Simulation summary

When a threefold-coordinated As with a dangling bond (bonded to three Ga) near the HfO2/GaAs(110) interface (1.2 Å into the GaAs from interface 2, the lower (110) face of GaAs against HfO2, total charge +1, reaction: As-H + H in a bond of the channel → bare As + H2) is calculated with HISS (remark: one path at one site in one model; the bonds that change differ from those named; the end was held apart, and is no minimum; the H2 is bound to the site; the products have a lower arrangement; a lower spin state wasn't relaxed; not checked against measurements), the final-state energy EFS measured from the separated neutral dangling bond, gas-phase H2 and hole at the top of the GaAs valence band is 0.70 eV.